Simulation summary

YCuAs2(100) surface (#139), 9.6 Å film by HSE06 (remark: doubtful: it includes the strain energy of another functional's geometry) => γ_surf 1.3 J m⁻²